Simulation summary

We ran r2SCAN on a Zn atom (bonded to 4 O; to 3 O without the defect; 2.62 Å from the defect) at interstitial H (charge +1; as a hydroxyl; nearest metals Zn at 2.3 Å, Zn at 2.6 Å, Zn at 2.6 Å, Zn at 2.7 Å and Ga at 2.8 Å) in non-crystalline InGaZnO$_{4}$ (remark: such values missed their lab check; a learned potential made the glass) and found that its ⁶⁷Zn NQCC (C_Q) is -28.8 MHz and its asymmetry η$_{Q}$ of the quadrupole coupling tensor is 0.69.